First-principles data

Formula & Space group & Functional & ΔE$_f$ [eV atom⁻¹] \\
\hline
hexagonal CdPbTe$_2$ & P$\bar{6}$m2 & r2SCAN+rVV10 & -0.23 \\